* (101) surface of α-cristobalite SiO2 with 4.9 Q³ silanols/nm², band of the skeletal bend at CH bonded to two C and O (mixed with the skeletal bend at Hf bonded to five O; the lower in wavenumber of 2 such; one mode per cell) at the reacting site after the step O-H* + Hf(OiPr)4 → O-Hf(OiPr)3* + iPrOH, 1.6 nm² surface cell: r²SCAN+rVV10 (remark: not checked against measurements; the product may have lower forms) infrared intensity (per cell, field normal to the surface) 6.5 km/mol